First-principles data

DD-PBE0 on HSE06 geometries gives the point defect Se$_{O}$ in bixbyite In$_{2}$O$_{3}$ (Ia$\bar{3}$, cubic) (charge +1, spin 1/2, about C1 symmetry, nucleus: In with 6 O at 2.16 to 2.22 Å, 3.44 Å from the atom with the most spin) (remark: this charge is never the stable one; the isotropic part lacks core polarization) a ¹¹⁵In isotropic hyperfine constant of -53.6 MHz and an axial hyperfine parameter b for indium-115 (with A∥ = a + 2b) of -1.16 MHz.